Simulation summary

## ZnPb3S4 in P4/mmm
optB88-vdW results
remark: doubtful: it includes the strain energy of another functional's geometry
heat of formation: -0.6 eV per atom

## AlTaO4 in C2/m
DSH results
calculated minimum direct energy gap: 7.725 eV